Simulation summary

V_Ga near the SiO2/GaN(1-100) interface, depth 6.3 Å in GaN from interface 1, 4 N nearest neighbours by r2SCAN (remark: one site in one model; one charge is only metastable; the defect moves or rebonds away from this site; the same calculation in HSE06 missed its lab check) → transition level above valence band of GaN (+4/+3) -0.53 eV